amorphous HfO2 with 6.7 OH per nm², C atom (in a molecule with no bond to the surface; bonded to 2 H and 2 C; one of 2 alike) of intact adsorbed 3-hexyne, coverage 0.84 per nm² by HSE06 ΔSCF on r2SCAN+rVV10 geometries (remark: not checked against measurements; one small patch, and a learned potential made the glass) → core-level C 1s binding-energy shift (relative to C bonded to 2 H and 2 C in gaseous hexyne) -1.10 eV
hydroxylated α-Al2O3(0001), with 15.3 bridging OH per nm², C atom (in a molecule with no bond to the surface; bonded to H and 2 N; C-N 1.33 to 1.34 Å) of intact adsorbed 1,2,4-triazole, coverage 0.73 per nm² by r2SCAN ΔSCF on r2SCAN+rVV10 geometries (remark: not checked against measurements) → core-level C 1s binding-energy shift (relative to C bonded to H and 2 N in gaseous triazole, 1.32 and 1.34 Å from its heavy neighbours) -1.49 eV, initial-state part of the C 1s shift (relative to C bonded to H and 2 N in gaseous triazole, 1.32 and 1.34 Å from its heavy neighbours) -0.58 eV, final-state (screening) part of the C 1s shift (relative to C bonded to H and 2 N in gaseous triazole, 1.32 and 1.34 Å from its heavy neighbours) -0.91 eV